Computed values

Formula & System & Functional & Remark & Charge state stable throughout the band gap of Si$_{0.5}$Ge$_{0.5}$ [e] \\
\hline
Si dangling bond (backed by one Ge, one O and one Si) with added OH near the interface of HfO2/SiO2 on Si0.5Ge0.5(001) strained to Si & 0.4 Å into the Si$_{0.5}$Ge$_{0.5}$ from interface 4, lower (001) face of Si$_{0.5}$Ge$_{0.5}$ against SiO$_2$ & HISS & one site in one model; shallow levels aren't counted; a lower structure may be missing & 0.00 \\
Ge on Si's site near the interface of SiO2 on Si0.5Ge0.5(001) strained to Si & 4-coordinated site (all O) in amorphous SiO$_2$, 2.2 Å away from interface 1 & DFT-r2SCAN & one site in one model; shallow levels aren't counted & 0.00 \\